Calculated properties

r²SCAN+rVV10 predicts that the (11-20) surface of wurtzite (P63mc) GaN (Δμ<sub>H2O</sub> = -1.5 eV (vs. the gas-phase H2O molecule, 0 K), most stable termination identified) (remark: not checked against measurements) has a Γ<sub>H2O</sub> of 10.5 H2O per nm². r²SCAN+rVV10 gives the monoclinic HfO<sub>2</sub> (P21/c) (101) surface (Δμ<sub>H2O</sub> = -1.0 eV (vs. the gas-phase H2O molecule, 0 K), most stable termination identified) (remark: not checked against measurements) a Γ<sub>H2O</sub> of 7.3 H2O per nm².